We ran transition-state theory on optB88-vdW//r²SCAN+rVV10 on HfCl4 adsorbed on a full inhibitor layer of HCOOH (bound by HCOOH → CHO2* + ½ H2; 7.4 per nm²), less one molecule per cell, on pristine W(110) (supercell area 1.48 nm², p_gas = 10 Pa) (remark: not checked against measurements; with estimated vibrations) and found that its base-10 logarithm of the equilibrium fractional coverage of the intact adsorbate at 250 °C, without reactions is 0.0.